* bare (0001) face of beta-Si3N4, surface N atom (bonded to 2 Si, and to C and Mo of the adsorbate; 0.3 Å below the adsorbate-free surface's top heavy atom) beside reacted Mo(CO)6 (split into C5MoO5 (on N and Si) and CO (on N and Si)), adsorption density 0.67 nm⁻²: r2SCAN ΔSCF on r2SCAN+rVV10 geometries (remark: its lab check passed, but had no case like this; the surface is metastable, as it has a lower form; other products may be lower) N 1s core ionization energy (relative to the vacuum level of the surface with no adsorbate, calibrated using one experimental peak) 404.13 eV, N 1s binding energy shift relative to the substrate peak 1.49 eV, N 1s BE shift from the substrate line (initial-state part only) 1.79 eV, N 1s XPS shift due to final-state effects, measured from the substrate's own peak -0.30 eV